Simulation summary

Within GGA-PBE, neutral V_Te in cadmium(II) telluride (CdTe) [P3m1, No. 156] (36-atom cell, Cd-rich) is found to have an E_f of 1.7 eV.

Within r²SCAN, neutral V_W in WMo2C3 [P-6m2, No. 187] (24-atom cell, from the pure elements) is found to have an E_f of 6.0 eV.

Within PET-OMat-S (machine-learned potential), neutral Ga_In in InGaO3 [R32, No. 155] (40-atom cell, from the pure elements) is found to have an E_f of -0.6 eV.

Neutral Si_Ru in FeSi-type ruthenium monosilicide [P213, No. 198] (32-atom cell, Si-rich) was studied in GGA-PBEsol, where its E_f equals 0.5 eV.

A neutral Re vacancy in hcp Re [P63/mmc] (36-atom cell, from the pure elements) was studied in GGA-PBEsol, where its E_f equals 3.7 eV.

Within PET-OMat-S+D3(BJ) (machine-learned potential), neutral V_As in CuPt-ordered InP0.5As0.5 (28-atom cell, from the pure elements) is found to have an E_f of 2.0 eV.

A neutral Mg-on-Zn antisite (site 2 of 4) in MgZnO2 [P3m1] (48-atom cell, from the pure elements) was studied in SevenNet-l3i5+D3(BJ) (machine-learned potential), where its E_f equals -2.5 eV.

Within GGA-PBEsol, a neutral Ni-on-S antisite in millerite (NiS) [R3m] (30-atom cell, Ni-rich) is found to have an E_f of 1.3 eV.

Neutral V_Zn (next to 3 S and 1 Se) in ordered Hg0.5Zn0.5S0.5Se0.5 [P3m1, No. 156] (32-atom cell, from the pure elements) was studied in PET-MAD-S 1.6+D3(BJ) (machine-learned potential), where its E_f equals 3.4 eV.

Neutral Sb_Al in ordered In0.5Al0.5As0.5Sb0.5 [Pmm2, No. 25] (32-atom cell, from the pure elements) was studied in GGA-PBE, where its E_f equals 1.5 eV.

Within LDA, neutral V_Mo (site 3 of 3) in TaMo3S8 [Pmm2, No. 25] (24-atom cell, from the pure elements) (remark: doubtful: it includes the strain energy of another functional's geometry) is found to have an E_f of 5.8 eV.

Within GGA-PBE, neutral Ga_i in ordered In0.5Ga0.5N [Cm, No. 8] (36-atom cell, from the pure elements) is found to have an E_f of 5.3 eV.

Within SevenNet-0 (machine-learned potential), neutral C_i in ordered Sn0.5Si0.5C [P3m1, No. 156] (36-atom cell, from the pure elements) is found to have an E_f of 1.7 eV.

Within SevenNet-l3i5 (machine-learned potential), neutral Sn_Al in CuAlSnO4 [Imma, No. 74] (28-atom cell, from the pure elements) (remark: doubtful: it relaxed to a cell whose proportions differ from the given one's by over 8%) is found to have an E_f of 4.3 eV.

Within GGA-PBEsol, neutral V_Nb (site 2 of 4) in TaNb5C6 [P-6, No. 174] (36-atom cell, from the pure elements) is found to have an E_f of 6.6 eV.

Neutral V_O (site 1 of 4) in ordered Ge0.5Si0.5O2 [P21, No. 4] (24-atom cell, from the pure elements) was studied in GGA-PBEsol (remark: doubtful), where its E_f equals 5.1 eV.

Neutral In_Cu (site 2 of 2) in ordered CuIn0.5Ga0.5S2 [I-4, No. 82] (32-atom cell, from the pure elements) was studied in GGA-PBE, where its E_f equals 2.1 eV.

Within MACE-MPA-0 (machine-learned potential), neutral Se_i in zinc-blende beryllium selenide (32-atom cell, Be-rich) is found to have an E_f of 5.5 eV.

Within PBE+D3(BJ), a neutral Al vacancy (4-fold site) in a sheet of H2Al2SO3 (32-atom cell, from the pure elements) (remark: doubtful: it includes the strain energy of another functional's geometry) is found to have an E_f of 6.4 eV.

A neutral Sn vacancy (site 3 of 3) in MgSn3O4 [P21/m] (32-atom cell, from the pure elements) was studied in PBE+D3(BJ), where its E_f equals 2.0 eV.

A neutral N vacancy (next to 6 Sc) in Sc5InN6 [C2/m] (24-atom cell, from the pure elements) was studied in GGA-PBE, where its E_f equals 3.7 eV.

A neutral C vacancy (site 2 of 3) in Hf3Nb2C5 [C2/m] (30-atom cell, from the pure elements) was studied in PET-MAD-S 1.6 (machine-learned potential), where its E_f equals 1.5 eV.

Within SevenNet-0 (machine-learned potential), a neutral Ge-on-Si antisite (next to 1 Ge, 4 Si and 5 W) in W2GeSi3 [P2/m] (24-atom cell, from the pure elements) is found to have an E_f of 0.7 eV.

Within LAK, neutral Li_Hg in NaLiHg [P-6m2, No. 187] (36-atom cell, from the pure elements) (remark: doubtful: it includes the strain energy of another functional's geometry) is found to have an E_f of 0.2 eV.

Within GGA-PBEsol, a neutral Ni vacancy in CoNiSi4 [P4/mmm] (24-atom cell, from the pure elements) is found to have an E_f of 2.7 eV.

Neutral V_Ga (site 2 of 3) in Ga3Al3PSb5 [P3m1, No. 156] (36-atom cell, from the pure elements) was studied in PET-OMat-S (machine-learned potential), where its E_f equals 2.0 eV.

Neutral V_Ta in Zr2TaCo2Si3 [Cmc21, No. 36] (48-atom cell, from the pure elements) was studied in GGA-PBE (remark: doubtful: it includes the strain energy of another functional's geometry), where its E_f equals 3.1 eV.

Neutral V_Pb in a sheet of PbCdTe2 (36-atom cell, from the pure elements) was studied in r²SCAN (remark: doubtful: it includes the strain energy of another functional's geometry), where its E_f equals 0.6 eV.

Within r²SCAN, a neutral Be interstitial in Be4TeSe3 [P-43m] (32-atom cell, from the pure elements) is found to have an E_f of 4.0 eV.

Neutral V_Si (next to 3 C) in CSi3 [P3m1, No. 156] (36-atom cell, Si-rich) was studied in LDA (remark: doubtful: it includes the strain energy of another functional's geometry), where its E_f equals 0.0 eV.

Neutral Ge_C in Ge3C [R3m, No. 160] (28-atom cell, Ge-rich) was studied in LDA (remark: doubtful: it includes the strain energy of another functional's geometry), where its E_f equals 0.1 eV.

Within PET-MAD-S 1.6 (machine-learned potential), neutral V_Ge in chalcopyrite zinc germanium diarsenide (32-atom cell, from the pure elements) is found to have an E_f of 3.3 eV.